Relaxed structures from a DFT study of Si on Al's site near the interface of amorphous Al2O3 on amorphous SiO2

They can include metastable forms and reference structures, such as a clean host or a free molecule. Learned potentials proposed many of the starting structures, and made any amorphous part.

A periodic cell (Al51O148Si36, charge +1), relaxed in HSE06:
235
Lattice="11 0 0 0 11 0 0 0 24.3453" pbc="T T T"
Al 2.475 7.851 0.015
Al 2.587 3.079 0.225
O 3.054 6.179 0.197
Si 7.086 7.363 0.192
Al 5.975 3.539 0.343
O 4.083 8.701 0.344
Si 4.239 0.582 0.4
O 4.143 2.188 0.38
Si 8.761 5.111 0.354
O 1.132 2.15 0.554
O 2.772 10.978 0.586
Al 1.098 0.388 0.843
Al 10.569 2.915 0.938
O 7.589 4.261 1.113
O 6.066 6.595 1.132
Al 9.816 7.709 1.188
O 8.094 8.309 1.178
O 9.538 1.624 1.308
O 9.382 6.015 1.625
O 2.738 4.061 1.725
O 1.919 7.743 1.689
O 5.028 0.046 1.78
Al 2.49 5.943 1.994
Al 4.382 9.364 2.012
O 5.445 3.879 2.069
O 10.998 3.772 2.465
O 0.814 10.739 2.511
Al 8.511 1.234 2.584
O 10.531 8.446 2.571
Al 7.452 9.08 2.722
O 7.467 10.813 2.718
Al 3.974 3.448 2.845
Al 5.517 6.646 2.763
O 5.733 8.489 2.795
Al 1.309 8.979 2.847
Al 7.072 4.05 2.91
Al 9.993 5.107 2.972
O 7.099 2.209 3.137
O 3.832 6.328 3.131
Al 5.868 0.882 3.227
O 3.134 9.593 3.2
O 1.494 5.556 3.504
O 4.384 1.929 3.677
O 8.664 4.241 3.749
Al 1.188 3.721 3.814
Al 0.366 0.696 3.918
O 9.68 1.306 3.948
O 6.378 5.559 3.864
O 8.327 8.353 4.029
O 1.582 1.959 4.054
O 3.007 3.898 4.345
O 10.054 6.226 4.261
Al 10.172 7.958 4.312
O 0.965 8.447 4.519
O 5.508 10.766 4.625
Al 2.926 5.76 4.713
Al 3.838 10.162 4.721
Al 3.191 2.148 5.066
Al 9.466 2.425 5.3
O 10.95 3.503 5.267
Al 9.069 5.21 5.387
O 0.252 10.768 5.452
O 2.966 0.402 5.615
Al 6.146 5.918 5.684
O 3.513 8.722 5.678
O 4.338 5.652 5.757
Al 7.857 8.195 5.762
O 7.913 6.372 5.968
Al 1.819 8.251 6.019
O 7.97 10.038 6.044
O 8.502 3.639 6.137
O 6.048 7.722 6.072
O 9.786 8.294 6.141
O 1.972 6.531 6.202
Al 6.484 10.997 6.172
Al 9.666 10.469 6.402
O 6.617 1.643 6.502
Al 1.559 0.062 6.625
O 9.621 1.296 6.631
O 3.513 2.878 6.685
O 10.278 5.524 6.699
O 6.08 4.522 6.889
Al 4.714 8.475 6.925
Al 10.964 3.981 7.005
Al 7.133 3.14 7.106
Al 4.328 4.51 7.221
O 5.596 9.966 7.231
O 1.649 9.451 7.397
O 1.559 4.203 7.626
Al 9.834 6.935 7.637
O 1.275 1.427 7.671
Al 1.867 5.907 7.943
O 10.057 10.533 8.138
Al 2.517 2.774 8.241
Al 10.526 1.336 8.309
O 10.148 3.131 8.343
O 3.604 5.852 8.31
O 0.456 6.952 8.476
O 8.763 8.137 8.503
O 3.997 8.756 8.544
O 8.712 5.711 8.722
O 7.362 3.302 8.901
O 4.271 3.588 8.931
Al 2.428 9.366 9.049
Al 5.696 9.619 8.993
Al 8.915 9.731 9.209
Al 8.976 4.06 9.313
O 7.303 10.398 9.303
Al 7.749 7.012 9.396
O 6.221 7.917 9.59
O 5.047 0.134 9.696
Al 5.841 3.64 9.801
O 1.935 2.713 9.918
O 2.418 10.859 9.961
O 10.84 1.047 10.14
Al 3.759 5.326 10.105
O 1.78 5.442 10.056
Al 0.681 6.863 10.258
O 1.902 8.184 10.319
O 5.636 5.284 10.355
Al 6.663 0.656 10.5
Al 1.579 1.236 10.818
O 9.533 9.888 10.799
O 8.297 1.233 10.872
O 9.776 4.166 10.854
O 5.928 2.412 11.078
O 7.78 6.747 11.12
O 4.014 6.846 11.112
Al 4.03 10.841 11.1
Si 9.655 0.433 11.168
Al 1.535 3.959 11.236
Al 5.869 6.969 11.203
O 10.311 7.267 11.162
O 3.33 4.157 11.642
Si 2.959 7.973 11.62
O 3.729 9.311 11.819
O 5.804 10.938 11.922
O 3.061 0.954 12.074
Si 9.053 7.079 12.132
O 0.948 2.392 12.173
O 7.603 3.979 12.202
Si 9.18 4.295 12.358
O 0.923 5.04 12.491
Si 6.444 2.97 12.576
O 10.197 0.64 12.672
O 2.034 7.41 12.794
O 6.022 7.774 12.755
O 9.263 5.753 13.019
O 8.585 8.258 13.118
Si 3.714 4.031 13.244
Si 10.793 2.015 13.296
O 5.318 3.884 13.288
O 9.753 3.214 13.377
Si 6.101 0.255 13.484
O 6.862 1.7 13.484
Si 1.647 6.002 13.541
Si 3.248 1.107 13.706
Si 7.088 8.419 13.769
O 3.131 2.697 13.967
O 3.063 5.301 14.004
O 6.905 10.023 14.085
O 4.667 0.507 14.172
O 2.158 0.234 14.491
O 0.676 6.385 14.747
O 0.155 1.732 14.83
O 7.039 7.721 15.22
Si 1.077 0.669 15.619
Si 0.023 6.527 16.203
O 0.299 10.402 16.193
O 10.421 8.012 16.448
O 9.834 5.453 16.453
O 1.818 1.408 16.821
Si 6.887 7.859 16.814
O 5.417 7.322 17.223
O 7.132 9.437 17.231
O 1.203 6.281 17.262
Si 10.736 9.355 17.287
O 7.818 6.75 17.529
O 8.162 1.21 17.619
Si 8.846 5.533 17.744
O 1.727 3.779 17.82
O 8.166 4.04 17.93
O 3.236 8.348 17.952
O 9.468 9.99 18.037
Si 7.982 10.595 18.04
Si 1.887 2.233 18.184
Si 1.899 5.298 18.312
O 3.463 5.73 18.334
Si 4.267 7.147 18.304
O 0.751 9.008 18.488
Si 8.051 2.55 18.6
O 3.324 1.978 18.883
O 9.738 6.069 18.994
Si 2.243 8.985 19.046
O 0.782 1.672 19.251
O 6.63 2.286 19.368
O 2.688 10.48 19.359
O 7.261 10.715 19.492
O 9.185 2.542 19.777
O 1.148 5.406 19.752
O 4.823 7.324 19.84
Si 3.358 0.792 19.983
Si 6.404 0.9 20.2
O 4.867 0.472 20.324
Si 10.678 5.854 20.291
O 2.412 8.057 20.379
Si 0.814 1.406 20.863
O 9.832 4.784 21.139
Si 3.789 7.552 21.064
O 2.398 1.229 21.24
Si 9.633 3.211 21.192
O 10.9 7.045 21.338
O 10.955 0.148 21.391
O 0.098 2.645 21.606
O 6.813 1.046 21.723
O 3.678 6.248 22.014
O 4.325 8.759 22.02
O 8.509 2.929 22.306
O 9.92 9.094 22.435
Si 0.02 7.922 22.677
Si 10.192 10.649 22.746
Si 7.739 1.625 22.885
O 1.574 8.312 22.998
O 8.839 0.455 23.112
O 2.61 4.051 23.174
Si 3.685 5.233 23.274
Si 5.013 9.204 23.367
O 6.423 8.448 23.549
O 5.128 4.644 23.646
O 5.025 10.804 23.555
O 8.033 6.263 23.798
O 6.813 2.103 24.115
O 10.594 7.265 24.095
O 0.112 10.64 24.055
O 9.96 4.18 24.26

A periodic cell (Al51O148Si36, net moment 1 μB), relaxed in HSE06:
235
Lattice="11 0 0 0 11 0 0 0 24.3453" pbc="T T T"
Al 2.35 8.442 0.03
Si 5.235 1.088 0.098
O 2.889 6.426 0.236
O 0.983 1.95 0.278
Si 7.134 7.432 0.265
O 4.158 8.786 0.334
Si 8.869 5.162 0.443
O 2.292 10.305 0.575
Al 0.8 0.239 0.737
Al 5.952 4.849 0.671
Al 10.504 2.814 0.817
O 9.387 1.579 1.173
O 7.612 4.372 1.178
O 6.07 6.589 1.194
Al 9.846 7.763 1.247
O 8.097 8.333 1.254
O 5.048 0.283 1.618
Al 3.742 10.072 1.571
O 2.794 3.381 1.667
O 9.554 6.035 1.663
O 1.889 8.081 1.718
Al 2.432 6.436 1.962
Al 4.382 2.961 2.258
O 5.414 4.35 2.263
O 10.979 3.501 2.376
O 0.585 10.921 2.507
Al 8.494 1.309 2.583
O 10.53 8.547 2.6
O 7.445 10.882 2.735
O 1.265 5.469 2.795
Al 7.415 9.125 2.842
Al 1.241 9.262 2.883
Al 10.399 5.121 2.966
Al 5.477 6.776 2.958
O 5.826 8.471 2.979
O 7.094 2.332 3.13
Al 1.642 3.628 3.051
Al 7.173 4.177 3.057
Al 5.923 0.917 3.239
O 3.711 6.502 3.225
O 3.064 9.963 3.174
O 4.472 2.003 3.728
O 8.828 4.394 3.686
Al 0.318 0.936 3.937
O 1.687 2.009 3.912
O 9.58 1.365 3.982
O 6.475 5.692 4.004
O 8.413 8.408 4.082
O 2.828 4.082 4.345
O 10.26 6.261 4.301
Al 10.223 7.998 4.329
O 1.002 8.577 4.509
Al 3.881 10.324 4.685
O 5.574 10.843 4.652
Al 3.097 5.746 4.786
Al 3.166 2.359 5.002
Al 9.188 5.2 5.332
Al 9.398 2.369 5.436
O 10.88 3.266 5.447
O 0.258 10.926 5.455
O 3.013 0.55 5.626
O 3.595 8.821 5.596
O 4.459 5.707 5.835
Al 6.281 5.961 5.815
Al 7.93 8.238 5.804
O 8.085 6.417 6.049
Al 1.912 8.337 5.953
O 8.379 3.673 6.051
O 2.037 6.591 6.101
O 7.992 10.056 6.097
Al 6.522 0.051 6.207
O 6.156 7.739 6.2
O 9.865 8.367 6.165
Al 9.713 10.434 6.436
Al 1.605 0.16 6.59
O 6.583 1.689 6.592
O 3.523 3.001 6.684
O 10.345 5.468 6.715
O 9.485 1.23 6.76
Al 4.76 8.548 6.876
Al 10.99 3.902 7.04
O 6.132 4.618 7.066
Al 7.133 3.18 7.165
Al 4.364 4.558 7.287
O 1.716 9.514 7.338
O 5.615 10.024 7.25
Al 9.805 6.886 7.596
O 1.278 1.459 7.712
O 1.548 4.232 7.7
Al 1.841 5.944 7.815
O 10.14 10.473 8.178
Al 10.517 1.305 8.338
Al 2.527 2.818 8.258
O 3.536 5.864 8.337
O 10.13 3.1 8.386
O 0.468 6.954 8.447
O 8.768 8.114 8.497
O 4.019 8.75 8.505
O 8.734 5.692 8.751
O 7.374 3.294 8.968
O 4.267 3.608 8.977
Al 2.45 9.38 9.007
Al 5.723 9.607 8.992
Al 8.944 9.705 9.211
O 7.332 10.384 9.32
Al 8.991 4.045 9.352
Al 7.761 6.998 9.408
O 6.236 7.913 9.618
O 5.063 0.099 9.726
Al 5.841 3.644 9.842
O 1.944 2.718 9.949
O 2.438 10.85 9.968
Al 3.714 5.327 10.131
O 10.84 1.02 10.174
O 1.759 5.444 10.193
Al 0.686 6.869 10.226
O 1.907 8.2 10.293
O 5.618 5.284 10.393
Al 6.673 0.629 10.522
Al 1.587 1.227 10.816
O 9.53 9.854 10.82
O 8.298 1.204 10.923
O 9.782 4.147 10.898
O 5.926 2.398 11.111
O 7.791 6.733 11.135
O 4.01 6.86 11.113
Al 4.027 10.813 11.117
Si 9.658 0.398 11.196
Al 5.865 6.961 11.21
O 10.329 7.238 11.179
Al 1.529 3.947 11.289
Si 2.933 7.965 11.614
O 3.334 4.143 11.689
O 3.687 9.305 11.875
O 5.808 10.91 11.948
O 3.079 0.953 12.083
Si 9.065 7.059 12.145
O 0.944 2.348 12.193
O 7.597 3.969 12.245
Si 9.178 4.275 12.393
Si 6.442 2.948 12.606
O 0.92 4.926 12.63
O 10.192 0.6 12.706
O 2.002 7.354 12.763
O 6.021 7.755 12.772
O 9.27 5.737 13.047
O 8.584 8.224 13.152
Si 10.785 1.987 13.307
O 5.319 3.852 13.338
Si 3.716 4.017 13.284
O 9.733 3.175 13.403
Si 6.097 0.232 13.506
O 6.86 1.676 13.516
Si 1.658 5.969 13.576
Si 3.246 1.093 13.714
Si 7.082 8.395 13.79
O 3.124 2.679 14.003
O 3.092 5.303 14.048
O 6.902 9.999 14.115
O 4.66 0.487 14.195
O 2.146 0.206 14.482
O 0.148 1.719 14.847
O 0.714 6.401 14.793
O 6.999 7.706 15.251
Si 1.063 0.637 15.607
Si 10.998 6.526 16.215
O 0.257 10.382 16.176
O 10.355 7.998 16.429
O 9.816 5.438 16.451
O 1.815 1.354 16.816
Si 6.844 7.821 16.846
O 1.135 6.301 17.328
O 5.386 7.265 17.277
Si 10.682 9.338 17.265
O 7.076 9.398 17.287
O 7.792 6.713 17.543
O 8.148 1.174 17.593
O 1.663 3.767 17.712
Si 8.834 5.507 17.745
O 8.182 4.001 17.92
O 3.193 8.308 17.938
O 9.423 9.964 18.039
Si 1.818 2.235 18.142
Si 7.94 10.574 18.055
Si 1.835 5.251 18.309
Si 4.208 7.106 18.336
O 3.397 5.691 18.354
O 0.696 8.975 18.455
Si 7.978 2.514 18.563
O 3.237 2.034 18.895
O 9.711 6.031 19.009
Si 2.193 8.994 18.994
O 0.682 1.692 19.191
O 6.475 2.278 19.161
O 2.603 10.519 19.199
O 7.225 10.761 19.511
O 1.073 5.235 19.748
Si 3.268 0.782 19.92
O 8.982 2.442 19.857
O 4.723 7.299 19.879
Si 6.278 0.953 20.093
O 4.777 0.414 20.215
Si 10.622 5.722 20.311
O 2.35 8.155 20.373
Si 0.715 1.373 20.798
O 9.665 4.696 21.111
Si 3.687 7.591 21.098
O 2.29 1.158 21.178
Si 9.524 3.122 21.238
O 10.834 0.126 21.303
O 10.943 6.829 21.407
O 6.594 1.355 21.594
O 0.033 2.617 21.558
O 3.435 6.286 22.001
O 4.318 8.756 22.043
O 9.863 8.955 22.143
O 8.535 2.77 22.469
Si 10.98 7.875 22.622
Si 10.007 10.495 22.562
O 8.549 0.161 22.777
Si 7.629 1.474 22.794
O 1.489 8.378 22.908
O 2.396 4.172 23.297
Si 3.399 5.408 23.36
Si 5.085 9.186 23.368
O 6.453 8.337 23.503
O 5.335 10.742 23.484
O 4.897 4.88 23.703
O 8.007 6.248 23.904
O 3.871 1.782 23.999
O 10.738 10.508 23.981
O 6.715 1.728 24.136
O 10.502 7.375 24.08
O 9.953 4.178 24.227
Al 2.514 2.799 24.314

A periodic cell (Al51O148Si36, net moment 1 μB), relaxed in HSE06:
235
Lattice="11 0 0 0 11 0 0 0 24.3453" pbc="T T T"
Si 5.261 1.048 0.025
Al 2.577 2.793 -0.002
Al 2.342 8.426 0.047
O 1.024 1.957 0.301
O 2.857 6.42 0.254
Si 7.118 7.36 0.268
O 4.15 8.796 0.34
Si 8.856 5.13 0.473
O 2.269 10.295 0.589
Al 0.788 0.25 0.737
Al 5.879 4.67 0.735
Al 10.531 2.813 0.807
O 9.442 1.558 1.19
O 7.608 4.349 1.238
O 6.079 6.504 1.187
Al 9.828 7.754 1.249
O 8.077 8.293 1.252
Al 3.746 10.118 1.547
O 5.044 0.358 1.579
O 2.784 3.417 1.681
O 9.578 6.014 1.676
O 1.862 8.064 1.733
Al 2.43 6.437 1.989
O 10.991 3.542 2.357
O 5.435 4.509 2.462
O 0.604 10.945 2.521
Al 8.501 1.299 2.575
O 10.51 8.576 2.59
Al 4.233 3.284 2.655
O 7.435 10.878 2.699
Al 7.395 9.111 2.826
Al 5.526 6.693 2.945
Al 1.24 9.274 2.87
Al 1.622 3.619 3.049
Al 10.406 5.135 3.007
O 1.317 5.471 2.956
O 5.83 8.412 2.969
O 7.113 2.338 3.143
Al 7.225 4.191 3.112
Al 5.92 0.936 3.202
O 3.732 6.514 3.218
O 3.083 9.97 3.155
O 8.88 4.362 3.736
O 4.491 1.955 3.766
Al 0.317 0.941 3.955
O 9.584 1.374 3.981
O 1.678 2.05 3.972
O 6.603 5.741 4.088
O 8.396 8.44 4.093
O 3.092 4.018 4.15
O 10.22 6.306 4.307
Al 10.206 8.045 4.323
O 1.001 8.59 4.496
O 5.591 10.829 4.625
Al 3.119 5.73 4.735
Al 3.905 10.29 4.666
Al 3.194 2.279 5.03
Al 9.392 2.406 5.416
O 10.889 3.289 5.442
Al 9.182 5.238 5.356
O 0.262 10.933 5.459
O 3.024 0.508 5.629
O 3.597 8.797 5.586
O 4.466 5.688 5.812
Al 7.929 8.278 5.818
Al 6.299 5.986 5.859
Al 1.911 8.312 5.931
O 8.381 3.704 6.079
O 8.131 6.47 6.15
O 2.038 6.555 6.056
O 7.978 10.088 6.116
Al 6.505 0.074 6.194
O 6.16 7.753 6.232
O 9.867 8.428 6.154
Al 9.708 10.452 6.428
Al 1.606 0.136 6.598
O 6.556 1.717 6.58
O 9.489 1.257 6.741
O 3.489 3.022 6.653
O 10.366 5.477 6.715
Al 4.752 8.562 6.879
Al 10.977 3.901 7.046
O 6.13 4.641 7.097
Al 7.127 3.193 7.176
O 5.589 10.051 7.239
Al 4.354 4.567 7.279
O 1.717 9.487 7.329
Al 9.765 6.883 7.582
O 1.284 1.451 7.707
O 1.537 4.227 7.701
Al 1.817 5.942 7.786
O 10.131 10.493 8.171
Al 10.515 1.313 8.331
Al 2.519 2.82 8.26
O 3.513 5.865 8.324
O 10.123 3.104 8.394
O 0.457 6.962 8.428
O 8.762 8.124 8.498
O 4.018 8.755 8.508
O 8.734 5.695 8.765
O 4.254 3.594 8.947
O 7.366 3.296 8.976
Al 2.443 9.373 9.005
Al 5.717 9.62 8.984
Al 8.937 9.718 9.202
O 7.323 10.398 9.307
Al 8.983 4.046 9.364
Al 7.759 7.009 9.412
O 6.233 7.925 9.618
O 5.055 0.11 9.72
Al 5.821 3.649 9.834
O 1.932 2.722 9.947
O 2.428 10.85 9.958
Al 3.688 5.344 10.13
O 10.833 1.025 10.171
O 1.742 5.449 10.193
Al 0.668 6.874 10.209
O 1.891 8.203 10.29
O 5.59 5.289 10.379
Al 6.664 0.638 10.516
Al 1.579 1.229 10.812
O 9.519 9.861 10.813
O 8.289 1.212 10.918
O 9.785 4.145 10.904
O 5.913 2.404 11.104
O 7.774 6.728 11.137
O 3.995 6.872 11.108
Al 4.019 10.816 11.108
Si 9.649 0.404 11.191
Al 5.851 6.968 11.205
O 10.311 7.237 11.169
Al 1.512 3.95 11.287
Si 2.916 7.973 11.614
O 3.322 4.15 11.679
O 3.669 9.314 11.873
O 5.801 10.912 11.94
O 3.073 0.962 12.068
Si 9.052 7.059 12.142
O 0.934 2.349 12.192
O 7.592 3.97 12.235
Si 9.173 4.276 12.396
Si 6.434 2.953 12.598
O 0.911 4.926 12.634
O 10.179 0.603 12.702
O 1.989 7.359 12.763
O 6.007 7.759 12.769
O 9.262 5.74 13.046
O 8.571 8.226 13.146
Si 10.775 1.987 13.307
O 5.312 3.861 13.327
Si 3.708 4.023 13.274
O 9.723 3.176 13.408
Si 6.088 0.234 13.499
O 6.849 1.68 13.507
Si 1.65 5.971 13.575
Si 3.237 1.098 13.701
Si 7.069 8.396 13.788
O 3.118 2.684 13.991
O 3.088 5.309 14.04
O 6.89 10.002 14.109
O 4.649 0.491 14.184
O 2.133 0.208 14.457
O 0.138 1.716 14.846
O 0.709 6.402 14.793
O 6.989 7.708 15.249
Si 1.061 0.633 15.595
Si 10.997 6.524 16.217
O 0.26 10.377 16.166
O 10.353 7.996 16.426
O 9.818 5.436 16.456
O 1.829 1.348 16.794
Si 6.844 7.821 16.847
O 1.137 6.297 17.326
O 5.392 7.256 17.285
Si 10.683 9.338 17.258
O 7.075 9.399 17.283
O 7.801 6.719 17.541
O 8.144 1.176 17.58
O 1.659 3.758 17.697
Si 8.838 5.511 17.752
O 8.184 4.005 17.923
O 3.189 8.284 17.93
O 9.424 9.969 18.027
Si 7.942 10.577 18.046
Si 1.825 2.227 18.124
Si 1.836 5.24 18.3
O 3.399 5.669 18.339
Si 4.206 7.087 18.335
O 0.697 8.975 18.447
Si 7.981 2.514 18.555
O 3.244 2.025 18.876
O 9.716 6.037 19.015
Si 2.195 8.984 18.982
O 0.69 1.678 19.168
O 6.478 2.279 19.154
O 2.622 10.507 19.169
O 7.234 10.764 19.505
O 1.076 5.224 19.74
O 8.989 2.429 19.845
Si 3.276 0.77 19.898
O 4.706 7.272 19.883
Si 6.282 0.953 20.084
O 4.785 0.407 20.201
Si 10.63 5.713 20.314
O 2.341 8.151 20.366
Si 0.724 1.357 20.774
O 9.669 4.679 21.1
Si 3.666 7.571 21.099
O 2.297 1.137 21.155
Si 9.539 3.106 21.224
O 10.835 0.111 21.266
O 10.962 6.799 21.429
O 0.048 2.603 21.537
O 6.591 1.359 21.587
O 3.397 6.274 22.006
O 4.311 8.729 22.041
O 9.888 8.937 22.133
O 8.56 2.742 22.459
Si 10.021 10.482 22.533
Si 0 7.862 22.63
O 8.552 0.13 22.735
Si 7.648 1.45 22.77
O 1.508 8.374 22.907
O 2.404 4.157 23.32
Si 3.39 5.407 23.374
Si 5.087 9.137 23.364
O 6.438 8.269 23.504
O 5.366 10.694 23.452
O 4.894 4.921 23.718
O 8.048 6.222 23.911
O 3.912 1.771 23.973
O 10.75 10.535 23.951
O 6.746 1.684 24.126
O 10.531 7.391 24.099
O 9.932 4.154 24.23

A periodic cell (Al51O148Si36, charge -1), relaxed in HSE06:
235
Lattice="11 0 0 0 11 0 0 0 24.3453" pbc="T T T"
O 3.645 1.165 0.029
Si 5.434 1.192 0.049
Al 2.555 2.583 0.024
Al 2.101 8.773 0.032
O 3.859 9.212 0.169
O 0.909 1.966 0.252
O 3.052 6.068 0.343
Si 7.042 7.373 0.282
Si 8.848 5.199 0.447
Al 5.934 4.57 0.673
O 5.375 2.76 0.77
Al 10.538 2.923 0.811
O 1.764 10.363 0.798
Al 0.23 0.391 0.889
O 7.664 4.346 1.223
O 6.09 6.463 1.217
Al 9.81 7.792 1.181
O 8.057 8.315 1.212
Al 3.529 10.717 1.248
O 9.601 1.505 1.255
O 5.278 0.355 1.571
O 1.889 8.038 1.626
O 2.819 3.282 1.677
O 9.573 6.062 1.655
Al 2.509 6.45 1.935
Al 4.431 3.093 2.306
O 0.015 3.568 2.37
O 5.443 4.499 2.438
O 10.552 8.62 2.472
Al 8.584 1.279 2.647
O 0.38 0.039 2.671
Al 1.296 9.432 2.666
O 7.557 10.853 2.744
O 1.341 5.491 2.845
Al 7.439 9.083 2.817
Al 5.542 6.631 2.949
O 3.097 10.235 2.949
Al 1.697 3.652 3.036
Al 10.467 5.203 2.958
O 7.169 2.334 3.075
Al 7.253 4.2 3.099
O 5.934 8.322 3.064
Al 6.011 0.894 3.172
O 3.752 6.541 3.238
O 4.54 1.992 3.658
O 8.921 4.422 3.714
O 1.726 2.066 3.936
Al 0.308 1.063 4.088
O 9.546 1.415 4.096
O 6.622 5.681 4.119
O 8.498 8.456 4.063
Al 10.305 8.11 4.229
O 2.958 4.09 4.294
O 10.289 6.358 4.279
O 1.071 8.711 4.36
Al 3.901 10.393 4.502
O 5.623 10.854 4.598
Al 3.15 5.775 4.74
Al 3.235 2.372 4.972
Al 9.208 5.284 5.305
O 10.946 3.09 5.543
O 3.633 8.898 5.461
O 0.287 10.991 5.545
O 3.072 0.573 5.576
Al 9.371 2.365 5.558
O 4.486 5.747 5.844
Al 7.992 8.296 5.766
Al 1.948 8.406 5.815
Al 6.316 6.016 5.862
O 2.064 6.654 6.021
O 8.429 3.75 6.102
O 9.95 8.444 6.133
O 8.03 10.088 6.103
Al 6.558 0.092 6.151
O 8.185 6.503 6.151
O 6.207 7.793 6.197
O 6.647 1.749 6.496
Al 9.766 10.421 6.47
Al 1.692 0.184 6.591
O 3.561 3.023 6.673
O 10.423 5.459 6.655
Al 4.784 8.647 6.764
O 9.451 1.215 6.87
Al 0.021 3.888 7.054
O 6.152 4.672 7.111
Al 7.145 3.226 7.164
O 5.638 10.1 7.221
Al 4.372 4.594 7.279
O 1.788 9.514 7.284
Al 9.801 6.877 7.527
O 1.582 4.253 7.691
Al 1.844 5.982 7.706
O 1.345 1.45 7.752
O 10.208 10.446 8.213
Al 2.555 2.835 8.263
O 3.51 5.872 8.33
Al 10.562 1.29 8.36
O 10.182 3.102 8.419
O 0.478 6.935 8.417
O 4.065 8.754 8.427
O 8.809 8.105 8.49
O 8.77 5.674 8.739
Al 5.751 9.591 8.946
O 7.384 3.285 8.97
O 4.271 3.62 8.98
Al 2.49 9.358 8.963
Al 8.98 9.691 9.211
O 7.359 10.365 9.312
Al 9.011 4.032 9.354
Al 7.798 6.99 9.391
O 6.265 7.9 9.606
O 5.083 0.062 9.73
Al 5.849 3.637 9.848
O 1.966 2.71 9.964
O 2.463 10.818 9.961
Al 3.702 5.321 10.119
O 10.858 1.004 10.198
O 1.765 5.427 10.248
Al 0.698 6.848 10.19
O 1.932 8.178 10.263
O 5.625 5.272 10.396
Al 6.688 0.592 10.522
Al 1.61 1.206 10.813
O 9.537 9.834 10.835
O 8.305 1.181 10.938
O 9.775 4.124 10.912
O 5.936 2.382 11.113
O 7.817 6.717 11.122
O 4.023 6.851 11.098
Al 4.036 10.776 11.116
Si 9.668 0.377 11.209
Al 5.881 6.948 11.188
O 10.357 7.215 11.182
Al 1.546 3.929 11.314
Si 2.933 7.939 11.604
O 3.349 4.12 11.71
O 3.681 9.279 11.891
O 5.812 10.885 11.952
O 3.081 0.911 12.095
Si 9.084 7.038 12.139
O 0.957 2.318 12.206
O 7.598 3.951 12.276
Si 9.181 4.251 12.406
Si 6.444 2.922 12.615
O 10.194 0.577 12.721
O 0.93 4.875 12.679
O 2.009 7.316 12.757
O 6.035 7.727 12.762
O 9.283 5.718 13.048
O 8.591 8.188 13.164
Si 10.794 1.963 13.316
Si 3.722 3.99 13.302
O 9.74 3.15 13.414
O 5.324 3.817 13.362
Si 6.099 0.201 13.51
O 6.861 1.645 13.522
Si 1.667 5.942 13.595
Si 3.243 1.059 13.729
Si 7.084 8.361 13.795
O 3.129 2.647 14.015
O 3.105 5.279 14.07
O 6.907 9.969 14.114
O 4.661 0.451 14.201
O 2.149 0.183 14.521
O 0.731 6.385 14.819
O 0.145 1.686 14.858
O 6.964 7.683 15.26
Si 1.041 0.598 15.632
Si 10.977 6.49 16.228
O 0.223 10.341 16.19
O 9.793 5.4 16.445
O 10.323 7.96 16.432
O 1.756 1.306 16.867
Si 6.809 7.776 16.861
O 5.356 7.206 17.301
O 7.045 9.349 17.318
Si 10.649 9.294 17.283
O 1.083 6.26 17.368
O 7.769 6.662 17.534
O 8.153 1.123 17.618
O 1.593 3.72 17.735
Si 8.802 5.447 17.739
O 8.146 3.942 17.885
O 3.177 8.264 17.967
O 9.387 9.907 18.068
Si 7.906 10.533 18.09
Si 1.728 2.193 18.192
Si 1.777 5.201 18.346
O 3.341 5.636 18.366
Si 4.174 7.044 18.366
O 0.666 8.905 18.461
Si 7.914 2.474 18.563
O 3.136 1.991 18.958
O 6.371 2.225 19.039
O 9.657 5.934 19.026
Si 2.157 8.921 19.027
O 0.581 1.659 19.231
O 2.522 10.456 19.245
O 7.151 10.753 19.523
O 1.01 5.16 19.782
O 8.838 2.443 19.916
O 4.692 7.202 19.905
Si 3.172 0.726 19.968
Si 6.181 0.96 20.059
O 4.696 0.375 20.219
Si 10.556 5.651 20.346
O 2.322 8.052 20.381
Si 0.594 1.324 20.841
Si 3.665 7.518 21.138
O 2.175 1.089 21.219
O 9.593 4.653 21.178
O 10.695 0.081 21.314
Si 9.384 3.077 21.327
O 10.893 6.814 21.379
O 6.474 1.529 21.506
O 10.905 2.562 21.604
O 4.302 8.755 21.979
O 3.384 6.239 22.067
O 9.729 8.909 22.111
Si 9.79 10.459 22.536
O 8.317 0.111 22.643
O 8.413 2.703 22.572
Si 10.905 7.884 22.577
Si 7.375 1.432 22.84
O 1.39 8.478 22.857
O 2.794 3.862 23.25
Si 4.995 9.278 23.324
Si 3.587 5.265 23.374
O 5.476 10.796 23.367
O 5.169 4.985 23.544
O 6.242 8.293 23.62
O 8.011 6.274 23.896
O 10.494 7.356 24.038
O 10.442 10.495 23.993
O 9.927 4.216 24.2
